Compound	Space group	Case	Theory	Remark	Result
Pt3Al	I4/mcm	Li substituting for Al, 1 in 8	r²SCAN	doubtful: the cell's symmetry or starting geometry may have kept it from a lower structure	ΔE_sub 1.60 eV
dihafnium silicide (Hf2Si)	I4/mcm	(100) surface plane, 13.0 Å film	DFT-LDA	-	work function Φ 3.20 eV